First-principles data

At the derived from AMSET without the carriers' screening of phonons (r²SCAN's bands fitted to HSE06's, with spin-orbit coupling), and from the phonons' Boltzmann equation (r²SCAN+rVV10) level, Sb2 Sr1 Zn2 (space group No. 62) (temperature: 300) shows a peak dimensionless figure of merit for electron carriers at 300 K with the calculated phonon thermal conductivity κph of 0.49.
According to derived from AMSET without the carriers' screening of phonons (r²SCAN's bands fitted to HSE06's, with spin-orbit coupling), and from the phonons' Boltzmann equation (r²SCAN+rVV10), Ag2 Be1 Ge1 Te4 (space group No. 82) (temperature: 300, bands: hse06, carriers: electrons, doping: 19) has a peak dimensionless figure of merit for electron carriers at 300 K with the calculated phonon thermal conductivity κph of 0.23.
At the derived from AMSET without the carriers' screening of phonons (r²SCAN's bands fitted to HSE06's, with spin-orbit coupling), and from the phonons' Boltzmann equation (r²SCAN) level, In2S3 (space group R-3c) shows a peak dimensionless figure of merit for electron carriers at 300 K with the calculated phonon thermal conductivity κph of 0.02.
According to derived from AMSET without the carriers' screening of phonons (r²SCAN's bands fitted to HSE06's, with spin-orbit coupling), and from the phonons' Boltzmann equation (r²SCAN+rVV10), In1 Se1 Te1 Y1 (space group No. 160) (temperature: 300) has a peak dimensionless figure of merit for electron carriers at 300 K with the calculated phonon thermal conductivity κph of 0.22.
At the derived from AMSET without the carriers' screening of phonons (r²SCAN's bands fitted to HSE06's, with spin-orbit coupling), and from the phonons' Boltzmann equation (r²SCAN+rVV10) level, sulvanite-type copper vanadium telluride (space group No. 215) (temperature: 300) shows a peak dimensionless figure of merit for electron carriers at 300 K with the calculated phonon thermal conductivity κph of 0.14.
At the derived from AMSET without the carriers' screening of phonons (r²SCAN's bands fitted to HSE06's, with spin-orbit coupling), and from the phonons' Boltzmann equation (r²SCAN+rVV10) level, Hg1 Te4 (space group No. 152) (temperature: 300) shows a peak dimensionless figure of merit for electron carriers at 300 K with the calculated phonon thermal conductivity κph of 0.32.